Computed values

When hexagonal Al3Zn2PdY3 (P-62m, No. 189) is calculated with SevenNet-l3i5 (machine-learned potential), the elastic stiffness c44 is 33.15 GPa, the Hill-averaged Poisson ratio is 0.348, the longitudinal sound velocity v_l (polycrystalline) is 4.600 km s⁻¹, the isotropic aggregate V_S is 2.219 km s⁻¹ and the Debye temperature from elastic wave velocities is 272.3 K. When Ca2Si3O8 (C2/m) (-1% biaxial strain in the (001) plane) is calculated with HSE06, the computed smallest valence-to-conduction band gap at the same k-point is 6.737 eV, the median photon energy of the optical transitions is 15.01 eV, the E(ε) − E(0) is 1.814 meV/atom and the average in-plane stress (tensile positive) is -2.594 GPa. When monoclinic AgCuCe2O2S2 (P21/m, No. 11) is calculated with r²SCAN, the density of states within about 0.4 eV of the Fermi energy is 0.745 states/eV per atom, the DOS spin polarization near E_F is 81.66 % and the largest single-site spin moment (m_max) is 0.829 μ_B. When orthorhombic Ni2PtCo2Cu3 (Fmmm, No. 69) is calculated with PBEsol, the net magnetic moment μ is 0.58 Bohr magnetons per atom.